First-principles data

| compound | space group | system | theory | result |
|---|---|---|---|---|
| beta-Ga₂O₃ | No. 12 | Hᵢ-Li_Ga complex, charge -1, on the Ga site with 4 O at 1.84 to 1.87 Å | r2SCAN | avg. Bader charge (2 Ga sites, 3.6 Å from defect center) 1.90 e; avg. Bader charge (2 O sites, 3.7 Å from defect center) -1.31 e; avg. Bader charge (2 Ga sites, 4.0 Å from defect center) 1.98 e |
| wurtzite GaN | No. 186 | Hᵢ-Sc_Ga complex, charge +1, atom: Ga with 4 N at 1.91 to 2.05 Å, 2.1 Å from the defect | r2SCAN | ground-state q_Bader(Ga) 1.60 e; Δq_Bader(Ga) relative to the pristine bulk -0.01 e |